DFT results

When one additional N atom incorporated in an amorphous Ru37Ta37N26 matrix (mean over cells, most stable site half filled in equilibrium with ideal N2 gas) is calculated with PBEsol on rescaled r2SCAN geometries (remark: not checked against measurements; a learned potential made the glass), the decadic logarithm of the 25 °C gas pressure in bars is -37.7, the decadic logarithm of the 100 °C gas pressure in bars is -28.3 and the decadic logarithm of the 400 °C gas pressure in bars is -11.7. When one additional N atom incorporated in an amorphous Ti35Si22N43 matrix (mean over cells, most stable site half filled in equilibrium with ideal N2 gas) is calculated with DFT-r2SCAN (remark: not checked against measurements; a most stable site has a host atom moved to another place, and a lower one may have been missed; a learned potential made the glass), the decadic logarithm of the 25 °C gas pressure in bars is -60.3, the decadic logarithm of the 100 °C gas pressure in bars is -46.3 and the decadic logarithm of the 400 °C gas pressure in bars is -21.6.